Formula; Space group; Case; Method; Remark; Base-10 logarithm of the oxygen tracer diffusivity D* (or its upper bound) at 1200 K and 2% vacancies on the O sublattice, by MD using a DFT-corrected machine-learning potential [cm²/s]; log O-ion conductivity (or upper bound) at 1200 K with 2% O vacancies [log₁₀ of S/cm]
Ac2Zn2O5; Pnma; element: O, temperature: 1200, vacancies: 2; PET-MAD corrected by r2SCAN+U, by classical dynamics; -; -6.41; -0.59
rock-salt SrO; Fm-3m; element: O, temperature: 1200, vacancies: 2; PET-MAD corrected by r2SCAN, by classical dynamics; an upper limit; -8.42; -3.19